Simulation summary

r2SCAN run on Nd2MgTiO6 in P21/c, (010) surface finished: γ_surf = 1.37 J m-2
r2SCAN run on Cd2Ti2O in P-3m1, No. 164 finished: magnetization M = 0.00 μ_B/atom
r2SCAN run on TcTlO4 in I41/a, No. 88 finished: formation enthalpy = -1.47 eV/atom
r2SCAN run on DyMnSi in Pnma, (101) surface, no spin finished: vacuum work function = 2.75 eV
r2SCAN run on CuLiCl2 in R-3m, No. 166 finished: mean atomic volume = 16.6 Å³ per atom
VASP (PBE) run on ⅓ H + ⅓ NC + ⅓ OH on the Si face of 3C-SiC(111) finished: grafting energy (ΔE_graft) = -0.413 eV per site, IP = 7.55 eV, surface electron affinity = 6.20 eV
r2SCAN run on ZrMoRu2P2 in P21/m finished: formation enthalpy = -0.90 eV/atom
r2SCAN run on InAuBa in Pnma, No. 62, (101) facet finished: vacuum work function = 2.08 eV
r2SCAN+rVV10 run on Sc3SnB in Pm-3m finished: magnetization M = 0.00 μ_B/atom
PBE run on RbLu4In5 in P4/mmm finished: formation enthalpy = -0.30 eV/atom
r2SCAN run on Pb in Fm-3m, No. 225 finished: formation enthalpy = 0.00 eV/atom
PBE barriers and bonds in kinetic Monte Carlo run on homoepitaxial growth of Rh on Rh(100) at 750 K with a flux of 30 ML s⁻¹ finished: decimal logarithm of the island density per square centimetre = 12.65, exposed seed area fraction after 1 ML of deposition = 7.57 %